| Crystal | Space group | Case | Functional | Result |
|---|---|---|---|---|
| Mg$_{3}$Ni$_{5}$Pt | P6$_{3}$22 | - | r²SCAN | bulk modulus B$_{0}$ 142 GPa |
| RhTaO$_{4}$ | I4$_{1}$md | - | r²SCAN | ΔH$_{f}$ -2.19 eV atom⁻¹ |
| Ti$_{2}$TaNb$_{2}$O$_{7}$(PO$_{4}$)$_{3}$ | P2/c | - | r²SCAN | crystal density 4.60 g/cm3; signed distance to the hull of all other phases (positive above) 39 meV/atom; cohesive energy 6.32 eV atom⁻¹ |
| Ga2(CN2)3 | R-3c | - | HSE06 | theoretical energy band gap 3.07 eV |
| Y$_{3}$Si$_{6}$N$_{11}$ | P4bm | - | r²SCAN | modulus of rigidity 102 GPa; Young modulus 251 GPa |
| ZrTi$_{2}$N$_{3}$ | Immm | (1 0 3) surface plane | r²SCAN | surface energy γ 1.48 J/m2 |
| Sc$_{2}$Fe$_{3}$Co | R$\bar{3}$m | - | r²SCAN | crystal density 6.05 g/cm3; signed distance to the hull of all other phases (positive above) -19 meV/atom; cohesive energy 4.71 eV atom⁻¹; total DOS at the Fermi energy 0.31 per eV per atom |
| Ba$_{2}$Sb$_{2}$O$_{5}$ | P2$_{1}$/m | - | HSE06 | theoretical min. direct gap 3.20 eV; theoretical band gap with SOC 3.21 eV |